Computed values

When a two-dimensional crystal of CrFeBr6 [R3, #146] (number of layers: 2) is calculated with LDA (remark: not the ground state), the maximum atom-resolved spin moment is 3.723 Bohr magnetons.
When the (100) surface of HfVO4 [P-421m] (7.0 Å film) is calculated with WC, the maximum atom-resolved spin moment is 1.583 Bohr magnetons.